r²SCAN predicts that La3IrIn5 (P-62m) has a total magnetic moment per atom of 0.00 Bohr magnetons per atom. r2SCAN+rVV10 gives HgZn3O4 (C2) a total magnetic moment per atom of 0.00 Bohr magnetons per atom. r2SCAN+rVV10 predicts that KScTe2 (R-3m) has a total magnetic moment per atom of 0.00 Bohr magnetons per atom. r²SCAN predicts that UZrC2 (R-3m) has a total magnetic moment per atom of 0.45 Bohr magnetons per atom. r2SCAN+rVV10 gives alpha-PbO a total magnetic moment per atom of 0.00 Bohr magnetons per atom. HSEsol predicts that Ag16PbMg8Si7Se32 (P-42m) has a total magnetic moment per atom of 0.00 Bohr magnetons per atom. r2SCAN+rVV10 predicts that Be3ReO3N2H (Pm) has a total magnetic moment per atom of 0.00 Bohr magnetons per atom. r2SCAN+rVV10 predicts that CuCrP2Se6 (C2) (remark: the magnetic order is undecided) has a total magnetic moment per atom of 0.30 Bohr magnetons per atom. r2SCAN+D4 gives LaGeSe3 (P21/c) a total magnetic moment per atom of 0.00 Bohr magnetons per atom. r2SCAN+U+rVV10 gives CsMoTcO7 (Cmc21) a total magnetic moment per atom of 0.00 Bohr magnetons per atom. r²SCAN predicts that Zr5AgHg2 (P-4m2) has a total magnetic moment per atom of 0.36 Bohr magnetons per atom. r²SCAN gives Ca5Mg4Si4 (I4/m) a total magnetic moment per atom of 0.00 Bohr magnetons per atom. r2SCAN+D4 gives Ta3Nb2O11ClF (P1) a total magnetic moment per atom of 0.00 Bohr magnetons per atom. r²SCAN predicts that W8CoAl (Cmmm) has a total magnetic moment per atom of 0.00 Bohr magnetons per atom. r2SCAN+rVV10 predicts that Be2AlSbTe2 (Imm2) has a total magnetic moment per atom of 0.00 Bohr magnetons per atom. r2SCANh gives BeAl7Ta16O48 (Cmmm) (remark: the magnetic order is undecided) a total magnetic moment per atom of 0.01 Bohr magnetons per atom. r²SCAN predicts that Ba2NiWO6 (Fm-3m) has a total magnetic moment per atom of 0.00 Bohr magnetons per atom. r²SCAN predicts that Sc4InN3 (P63/mmc) has a total magnetic moment per atom of 0.00 Bohr magnetons per atom. r²SCAN predicts that Rb8Mo3O12(AsO4) (P-1) (remark: the magnetic order is undecided) has a total magnetic moment per atom of 0.04 Bohr magnetons per atom. r2SCAN+rVV10 predicts that Ga2O3 (P-3m1) has a total magnetic moment per atom of 0.00 Bohr magnetons per atom. r²SCAN predicts that Ti6Ru7Be (R-3) has a total magnetic moment per atom of 0.00 Bohr magnetons per atom. r²SCAN predicts that AuSnO4 (Cmmm) has a total magnetic moment per atom of 0.00 Bohr magnetons per atom. r²SCAN predicts that garnet-type Ca3Zn3Te2O12 has a total magnetic moment per atom of 0.00 Bohr magnetons per atom. r²SCAN predicts that Ba10(O2)(PO4)6 (P-3) has a total magnetic moment per atom of 0.00 Bohr magnetons per atom. r²SCAN predicts that Na2Ra3HgAs2S2 (P-3m1) has a total magnetic moment per atom of 0.00 Bohr magnetons per atom. HSE06 predicts that K4Zn2OS3 (Cm) has a total magnetic moment per atom of 0.00 Bohr magnetons per atom. r2SCAN+rVV10 gives Fr2CaAt4 (I4/mmm) a total magnetic moment per atom of 0.00 Bohr magnetons per atom. r²SCAN gives Zn2Al (Pmma) a total magnetic moment per atom of 0.00 Bohr magnetons per atom. r2SCAN+rVV10 gives CuZn2GaTe4 (I-42m) a total magnetic moment per atom of 0.00 Bohr magnetons per atom. r²SCAN gives Ba2TiS4 (Pnma) a total magnetic moment per atom of 0.00 Bohr magnetons per atom. PBE0 predicts that YOF (Pnma) has a total magnetic moment per atom of 0.00 Bohr magnetons per atom. HSE06 gives NaAsS2 (R-3) a total magnetic moment per atom of 0.00 Bohr magnetons per atom.